formula & space group & system & theory & remark & result \\
\hline
Hf$_2$Sb & I4/mmm & - & optB88-vdW & - & density of states within about 0.4 eV of the Fermi level 0.699 states/eV per atom \\
InGaAlTe$_4$ & I-4 & - & r²SCAN & doubtful: it relaxed to a cell whose proportions differ from the given one's by over 8% & density of states within about 0.4 eV of the Fermi level 0.270 states/eV per atom; energy of mixing from In2AlTe4 and Ga2AlTe4 in the I-42m structure -8.791 meV/atom \\
Ca$_6$Pd$_5$Ag & Cmmm & - & GAM & - & density of states within about 0.4 eV of the Fermi level 0.409 states/eV per atom \\
AgCu$_3$Al$_6$ & P3m1 & In$_\text{Al}$ defect (site 4 of 6), 1-in-24 replacement & HSE06 & - & density of states within about 0.4 eV of the Fermi level 0.233 states/eV per atom \\
TaCr$_2$ & Fd-3m & Na$_\text{Cr}$ defect, 1-in-16 replacement & GGA-PBEsol & - & density of states within about 0.4 eV of the Fermi level 0.827 states/eV per atom \\
Hf$_2$PdAl$_3$ & P6$_3$/mmc & neutral Pd$_\text{Al}$ defect, 36-atom simulation cell & vdW-DF2 & - & density of states within about 0.4 eV of the Fermi level 0.817 states/eV per atom \\
TaNbIn & I4mm & neutral Va$_\text{In}$ defect, 27-atom simulation cell & r2SCAN+SOC & - & density of states within about 0.4 eV of the Fermi level 0.768 states/eV per atom \\
Ca$_2$PtSi & R3m & - & GGA-PBEsol & - & density of states within about 0.4 eV of the Fermi level 0.674 states/eV per atom \\
Ti4CoNi3 & Amm2 & - & HSE06 & - & density of states within about 0.4 eV of the Fermi level 0.459 states/eV per atom \\
ordered Hf$_{0.5}$Zr$_{0.5}$Ta$_2$ & F-43m & - & HSE06 & - & density of states within about 0.4 eV of the Fermi level 1.602 states/eV per atom \\
ZrNi$_2$Si$_2$ & I4/mmm & Ta$_\text{Zr}$ defect, 1-in-5 replacement & AM05 & - & density of states within about 0.4 eV of the Fermi level 0.597 states/eV per atom \\
InSb$_4$Te$_7$ & P-3m1 & neutral Va$_\text{Te}$ defect (site 4 of 4), 36-atom simulation cell & rSCAN & - & density of states within about 0.4 eV of the Fermi level 0.272 states/eV per atom \\
Nb$_3$GaC & Cmcm & neutral Va$_\text{Nb}$ defect (15-fold site), 30-atom simulation cell & rMS-RPBEl & - & density of states within about 0.4 eV of the Fermi level 0.498 states/eV per atom \\
Li$_4$IrO$_5$ & I4/m & F$_\text{O}$ defect (next to 1 Ir and 5 Li), 6.67% F-doped & r2SCAN+D3(BJ)-ATM & doubtful: the average over energy may be far from the value at the Fermi level itself, and can even change the other way & density of states within about 0.4 eV of the Fermi level 0.478 states/eV per atom \\
FeCo2Ga & Fm-3m & Pt substituting for Ga, 1 in 8 & r²SCAN & - & density of states within about 0.4 eV of the Fermi level 0.460 states/eV per atom; spin polarisation near the Fermi level -25.93 %; net spin moment of the cell 44.66 μB; largest spin moment on one atom 3.015 μB \\
VSn2PtS7Te & Cm & - & PBEsol+SOC & - & density of states within about 0.4 eV of the Fermi level 0.420 states/eV per atom; largest spin moment on one atom 1.336 μB; largest orbital moment on one atom, in size 0.048 μB \\
Ta$_4$NbPt & Amm2 & - & GGA-PBEsol & - & density of states within about 0.4 eV of the Fermi level 0.804 states/eV per atom \\
Pt$_6$PdNi & P4/mmm & neutral Pd$_\text{Pt}$ defect (next to 4 Pd and 8 Pt), 32-atom simulation cell & GGA-PBEsol & - & density of states within about 0.4 eV of the Fermi level 1.468 states/eV per atom; spin polarisation near the Fermi level -17.07 %; net spin moment of the cell 6.357 μB; largest spin moment on one atom 0.745 μB \\
cubic niobium(IV) carbide & - & N$_\text{C}$ defect, 1-in-27 replacement & r²SCAN & - & density of states within about 0.4 eV of the Fermi level 0.351 states/eV per atom \\
AuCu3-type PuAl$_3$ & - & neutral Pu$_\text{Al}$ defect, 32-atom simulation cell & HSE06 & not the ground state & density of states within about 0.4 eV of the Fermi level 0.391 states/eV per atom; spin polarisation near the Fermi level 7.39 %; net spin moment of the cell 47.16 μB; largest spin moment on one atom 5.147 μB \\
BaMn$_2$PAs & I4mm & Te$_\text{As}$ defect, 1-in-5 replacement & r2SCAN+rVV10 & doubtful: the cells may be in different spin or electronic states, so their differences needn't come from the stated change & density of states within about 0.4 eV of the Fermi level 0.593 states/eV per atom \\
La$_7$Ir$_2$Te$_2$ & Imm2 & - & r²SCAN & - & density of states within about 0.4 eV of the Fermi level 0.962 states/eV per atom \\
lacunar spinel Ti$_4$GaS$_8$ & - & - & SCAN & - & density of states within about 0.4 eV of the Fermi level 0.637 states/eV per atom \\
Pt$_3$NiAl$_4$ & P4/mmm & neutral Va$_\text{Pt}$ defect (14-fold site), 32-atom simulation cell & r²SCAN & - & density of states within about 0.4 eV of the Fermi level 0.341 states/eV per atom \\
Sr$_2$Pt$_3$AuGa$_4$ & C222 & - & BEEF-vdW & - & density of states within about 0.4 eV of the Fermi level 0.490 states/eV per atom \\
211 MAX phase Ta$_2$AlC & - & neutral Va$_\text{Al}$ defect, 32-atom simulation cell & GGA-PBEsol & - & density of states within about 0.4 eV of the Fermi level 0.393 states/eV per atom \\
HfZrSe2Te2 & Pm & neutral Se-on-Te antisite (site 1 of 4), 24-atom cell & rVV10 & - & density of states within about 0.4 eV of the Fermi level 0.218 states/eV per atom \\
Yb7Au3 & P63mc & - & GGA-PBEsol & - & density of states within about 0.4 eV of the Fermi level 6.552 states/eV per atom \\
Sc$_2$Ge$_3$S$_3$Te$_3$ & R3m & Mg$_\text{Sc}$ defect (3-fold site), 1-in-6 replacement & r2SCAN+rVV10 & - & density of states within about 0.4 eV of the Fermi level 0.124 states/eV per atom \\
TaNbWAl9 & Fmm2 & neutral Ta-on-Al antisite (next to 8 Al, 1 Nb, 1 Ta and 2 W), 36-atom cell & HSE06 & - & density of states within about 0.4 eV of the Fermi level 0.206 states/eV per atom \\
Co3Al3Si4 & Im-3m & Zn substituting for Al, 1 in 12 & GGA-PBEsol & - & density of states within about 0.4 eV of the Fermi level 0.292 states/eV per atom \\
MgRh$_4$Zn$_2$Ge & P4/mmm & - & GAM & - & density of states within about 0.4 eV of the Fermi level 0.359 states/eV per atom \\